DFT results

LaThN2 [R-3m]; r2SCAN; states at Fermi level with spin-orbit coupling: 0.33 per eV per atom
orthorhombic intermetallic ScHfNi2Al4 [Amm2]; r2SCAN; states at Fermi level with spin-orbit coupling: 0.24 per eV per atom; cohesive energy with spin-orbit coupling: 4.86 eV/atom
tetragonal intermetallic La2YBi3 [I4/mmm]; r²SCAN+rVV10; states at Fermi level with spin-orbit coupling: 0.16 per eV per atom
tetragonal copper manganese indium telluride (CuMnIn2Te4) [I-42m]; r²SCAN+rVV10; states at Fermi level with spin-orbit coupling: 0.44 per eV per atom
FrKTe4 [P4/mmm]; r²SCAN+rVV10; states at Fermi level with spin-orbit coupling: 0.28 per eV per atom
tetragonal intermetallic MnPd14Sn [P4/mmm]; r2SCAN; states at Fermi level with spin-orbit coupling: 1.00 per eV per atom
trigonal intermetallic Ti2Au3Zn [P-3m1]; r2SCAN; states at Fermi level with spin-orbit coupling: 0.57 per eV per atom
orthorhombic intermetallic TaNb5 [Cmmm]; r2SCAN; states at Fermi level with spin-orbit coupling: 1.40 per eV per atom; cohesive energy with spin-orbit coupling: 6.55 eV/atom
tetragonal intermetallic Mg14GaSn [P4/mmm]; r2SCAN; states at Fermi level with spin-orbit coupling: 0.34 per eV per atom
orthorhombic intermetallic Sr2Pt2In [Immm]; r2SCAN; states at Fermi level with spin-orbit coupling: 0.49 per eV per atom
tetragonal SnAs (tin monoarsenide) [I4mm]; r²SCAN+rVV10; states at Fermi level with spin-orbit coupling: 0.26 per eV per atom
triclinic intermetallic Ni2Pd5Au2 [P-1]; r2SCAN; states at Fermi level with spin-orbit coupling: 0.67 per eV per atom